Computed values

PBEsol predicts that Mg2STe (P1) has a ΔE relative to the I4̄2d configuration of 18.18 meV atom⁻¹.
CAM-B3LYP gives MgZnSe2 (Pmm2) (remark: doubtful: it includes the strain energy of another functional's geometry) a ΔE relative to the I4̄2d configuration of 4.519 meV atom⁻¹.